Simulation summary

AlGeO₄Tl (space group P31c) by DFT (r2SCAN) → formation energy per atom -2.2 eV atom⁻¹